- rhombohedral Zn4BeS3Te2 [R3m]: hybrid DFT (HSE06) calculated energy gap 1.4 eV